DFT results

HSE06 hybrid DFT run on Ca2Ti3O8 (C2/m) finished: electronic permittivity = 4.07, refractive index = 2.02, birefringence = 0.275, reflectance below the gap = 0.114, electronic polarisability = 19.3 Å³ per formula unit
r2SCAN meta-GGA run on NaTlO2 (R-3m) finished: electronic permittivity = 4.70, ionic permittivity = 8.66, refractive index = 2.17, birefringence = 0.391, reflectance below the gap = 0.136, electronic polarisability = 7.08 Å³ per formula unit
HSE06 hybrid DFT run on SrCd2As2 (P-3m1) finished: electronic permittivity = 10.6, refractive index = 3.26, birefringence = 0.158, reflectance below the gap = 0.282, electronic polarisability = 23.2 Å³ per formula unit
PBEsol+U run on CaIr2O6 (P-31m) finished: electronic permittivity = 16.3, ionic permittivity = 5.34, refractive index = 4.04, birefringence = 1.962, reflectance below the gap = 0.363, electronic polarisability = 22.9 Å³ per formula unit
HSE06 hybrid DFT run on Ca5VN5 (Pbcm) finished: electronic permittivity = 5.29, refractive index = 2.30, birefringence = 0.021, reflectance below the gap = 0.155, electronic polarisability = 23.6 Å³ per formula unit
r2SCAN and PBEsol+U run on NiCr2S4 (C2/m) finished: electronic permittivity = 14.3, ionic permittivity = 5.21, refractive index = 3.78, birefringence = 0.319, reflectance below the gap = 0.339, electronic polarisability = 22.0 Å³ per formula unit
HSE06 hybrid DFT run on SnBrCl (Pnma) finished: electronic permittivity = 5.02, refractive index = 2.24, birefringence = 0.234, reflectance below the gap = 0.147, electronic polarisability = 11.6 Å³ per formula unit
r2SCAN meta-GGA run on CuGaSeS (Cc) finished: electronic permittivity = 8.35, ionic permittivity = 2.42, refractive index = 2.89, birefringence = 0.045, reflectance below the gap = 0.236, electronic polarisability = 13.7 Å³ per formula unit
HSE06 hybrid DFT run on CaMnTeO6 (P-31c) finished: electronic permittivity = 3.98, refractive index = 2.00, birefringence = 0.365, reflectance below the gap = 0.111, electronic polarisability = 13.3 Å³ per formula unit
HSE06 hybrid DFT run on PdCrGeO6 (P4_2nm) finished: electronic permittivity = 7.57, refractive index = 2.75, birefringence = 0.138, reflectance below the gap = 0.218, electronic polarisability = 14.4 Å³ per formula unit
HSE06 hybrid DFT run on Sr2Bi2O2S3 (C2/m) finished: electronic permittivity = 6.83, refractive index = 2.61, birefringence = 0.847, reflectance below the gap = 0.199, electronic polarisability = 32.4 Å³ per formula unit
r2SCAN and r2SCAN+rVV10 run on InAlSb2 (R3m) finished: electronic permittivity = 12.0, ionic permittivity = 1.67, refractive index = 3.47, birefringence = 0.012, reflectance below the gap = 0.305, electronic polarisability = 23.9 Å³ per formula unit
HSE06 hybrid DFT run on La2Ti2O5Se2 (C2/m) finished: electronic permittivity = 6.04, refractive index = 2.46, birefringence = 0.176, reflectance below the gap = 0.178, electronic polarisability = 28.4 Å³ per formula unit
r2SCAN meta-GGA run on scheelite-type RbReO4 finished: electronic permittivity = 2.57, ionic permittivity = 2.27, refractive index = 1.60, birefringence = 0.026, reflectance below the gap = 0.054, electronic polarisability = 9.23 Å³ per formula unit
r2SCAN meta-GGA run on BiAlO3 (P4mm) (remark: has imaginary modes) finished: electronic permittivity = 5.22, refractive index = 2.29, birefringence = 0.309, reflectance below the gap = 0.153, electronic polarisability = 8.24 Å³ per formula unit, highest polar longitudinal frequency = 781 cm-1
HSE06 hybrid DFT run on BaAg2NiF6 (P21/c) finished: electronic permittivity = 2.59, refractive index = 1.61, birefringence = 0.023, reflectance below the gap = 0.054, electronic polarisability = 12.6 Å³ per formula unit